Calculated properties

LDA predicts that a substitutional gallium impurity at the tin site in PtS$_{3}$SeSn (space group Pm, #6) (substitution level 1/4) (remark: doubtful: it includes the strain energy of another functional's geometry) has a substitution energy of 0.0 eV.
PET-OMat-S (machine-learned potential) predicts that a substitutional cadmium impurity at the gold site in Au$_{3}$K$_{3}$Sb$_{2}$ (space group R-3m, #166) (substitution level 1/12) has a substitution energy of 0.5 eV.
SCAN predicts that a substitutional silicon impurity at the arsenic site in AsKNa$_{2}$O$_{4}$ (space group I-42m, #121) (substitution level 1/4) (remark: doubtful: it includes the strain energy of another functional's geometry) has a substitution energy of -2.0 eV.
PBEsol gives a substitutional nitrogen impurity at the carbon site (site 3 of 4) in ordered SnSi$_{1.5}$Ge$_{0.5}$C$_{2}$ (space group Cm, #8) (substitution level 1/12) a substitution energy of -0.1 eV.
MACE-MPA-0+D3(BJ) (machine-learned potential) gives a substitutional silicon impurity at the gallium site in ordered In$_{0.5}$Ga$_{0.5}$Se (space group P-6m2, #187) (substitution level 1/8) a substitution energy of 0.8 eV.
PET-OMAD-S (machine-learned potential) gives a substitutional gallium impurity at the tin site (site 1 of 3) in ordered Sn$_{0.3125}$Ge$_{0.6875}$ (space group Pmm2, #25) (substitution level 1/10) a substitution energy of -0.1 eV.
LDA predicts that Nb substituting for Sn (site 2 of 3) in Sn3S2Se4 (space group P3m1) (1 in 12) (remark: doubtful: it includes the strain energy of another functional's geometry) has a substitution energy of -1.4 eV.
r²SCAN predicts that a substitutional indium impurity at the titanium site (3-fold site) in NBT (NaBiTi$_{2}$O$_{6}$) (space group R3, #146) (substitution level 1/8) has a substitution energy of 6.7 eV.
r²SCAN+D3(BJ) predicts that a substitutional aluminum impurity at the silicon site (site 1 of 4) in C$_{3}$Si$_{2}$Sn (space group Cm, #8) (substitution level 1/8) has a substitution energy of 1.1 eV.
r²SCAN gives a substitutional tin impurity at the aluminum site (site 3 of 4) in ordered In$_{0.2}$Al$_{0.8}$Sb (space group Cm, #8) (substitution level 1/12) (remark: doubtful: it includes the strain energy of another functional's geometry) a substitution energy of 1.2 eV.
PBE predicts that a substitutional antimony impurity at the silicon site in H$_{2}$O$_{4}$SiZn (space group Pm, #6) (substitution level 1/4) (remark: doubtful: it includes the strain energy of another functional's geometry) has a substitution energy of 4.6 eV.
SevenNet-l3i5 (machine-learned potential) gives a substitutional sodium impurity at the zirconium site (site 3 of 3) in Hf$_{3}$SnZr$_{2}$ (space group Pmm2, #25) (substitution level 1/8) a substitution energy of 2.2 eV.